DFT results

monoclinic ordered CuIn0.75Al0.25O2 [C2/m], point defect O_i^0, cell size N_atoms = 32 by GAM => total spin moment m_s of the cell 2 Bohr magnetons, maximum local spin moment 0.471 Bohr magnetons
orthorhombic H2HgNCl [Pmma], point defect N_i^0, cell size N_atoms = 40 by HISS (remark: doubtful) => calculated largest gap near E_F 3.323 eV